Computed values

Rb2CdF4 in I4/mmm (+0.8% biaxial strain in the (001) plane) was studied in DFT (PBEsol), where its lowest q = 0 optical phonon frequency ν_opt (minus sign if imaginary) equals 39.39 cm⁻¹, its ε∞ (isotropic average) equals 2.286, its isotropically averaged refractive index n(λ → ∞) equals 1.512 and its birefringence Δn (ne − no) equals -0.003.
Ga3GeCN3 in Pm (in the Ga3SiCN3 lattice) was studied in DFT (PBEsol), where its lowest q = 0 optical phonon frequency ν_opt (minus sign if imaginary) equals 134.5 cm⁻¹, its ε∞ (isotropic average) equals 6.185 and its isotropically averaged refractive index n(λ → ∞) equals 2.487.
Within r2SCAN meta-GGA, NbPtCu4 in F-43m (-0.8% equibiaxial strain in (110)) is found to have a lowest q = 0 optical phonon frequency ν_opt (minus sign if imaginary) of 101.9 cm⁻¹.
Within r2SCAN meta-GGA, tetragonal tungstia in P4/ncc (+3% strain applied along the [110] axis) is found to have a lowest q = 0 optical phonon frequency ν_opt (minus sign if imaginary) of -257.8 cm⁻¹.
PdCuZnAl in F-43m was studied in PET-OMat-S (machine-learned potential), where its lowest q = 0 optical phonon frequency ν_opt (minus sign if imaginary) equals 122.4 cm⁻¹.
PtAg2Zn3 in P4/mmm was studied in PET-MAD-S 1.6 (machine-learned potential), where its lowest q = 0 optical phonon frequency ν_opt (minus sign if imaginary) equals 53.29 cm⁻¹.
Mo3Al2Cu3 in P-4m2 was studied in DFT (PBEsol), where its lowest q = 0 optical phonon frequency ν_opt (minus sign if imaginary) equals 107.3 cm⁻¹.
SrPd2Au4 in I4/mmm was studied in DFT (PBEsol), where its lowest q = 0 optical phonon frequency ν_opt (minus sign if imaginary) equals 47.78 cm⁻¹, its phonon contribution to the basal-plane electrical resistivity at room temperature equals 9.812 μΩ-cm, its phonon resistivity ρph parallel to c at room temperature equals 20.54 μΩ-cm, its EPC constant λ equals 0.158 and its electron mean free path λ (300 K) equals 19.72 nm.